First-principles data

LiCd<sub>2</sub>InSe<sub>4</sub> (Pmn2<sub>1</sub>, no. 31)
functional: r2SCAN
shear modulus of elasticity: 15 GPa
E-modulus: 39 GPa

CeMg<sub>2</sub>Ni<sub>9</sub> (R-3m, no. 166)
functional: r2SCAN
shear modulus of elasticity: 69 GPa
E-modulus: 180 GPa

Al<sub>5</sub>Sb<sub>3</sub>Te<sub>3</sub> (Cm, no. 8)
functional: r2SCAN
shear modulus of elasticity: 25 GPa
E-modulus: 62 GPa

ZrTaB<sub>4</sub> (P6/mmm, no. 191)
functional: r2SCAN
shear modulus of elasticity: 229 GPa
E-modulus: 539 GPa

Co<sub>11</sub>Ga<sub>24</sub>Al (I4/mmm, no. 139)
functional: r2SCAN
shear modulus of elasticity: 62 GPa
E-modulus: 160 GPa

Li<sub>2</sub>Ti<sub>2</sub>Sb<sub>2</sub>O (I4/mmm, no. 139)
functional: r2SCAN
shear modulus of elasticity: 35 GPa
E-modulus: 87 GPa

Na2UTiO6 (R3)
functional: r2SCAN
shear modulus of elasticity: 28 GPa
E-modulus: 75 GPa

ErPd₂Ge (Pnma)
functional: r2SCAN
shear modulus of elasticity: 48 GPa
E-modulus: 129 GPa

Nb<sub>4</sub>Ni<sub>4</sub>Si<sub>7</sub> (I4/mmm, no. 139)
functional: r2SCAN
shear modulus of elasticity: 119 GPa
E-modulus: 301 GPa

La<sub>3</sub>Si<sub>2</sub>O (Cmmm, no. 65)
functional: r2SCAN+rVV10
shear modulus of elasticity: 45 GPa
E-modulus: 115 GPa

MgV<sub>2</sub>Ga<sub>4</sub> (I4/mmm, no. 139)
functional: r2SCAN
shear modulus of elasticity: 61 GPa
E-modulus: 153 GPa

TiIn (P4/mmm, no. 123)
functional: r2SCAN
shear modulus of elasticity: 57 GPa
E-modulus: 143 GPa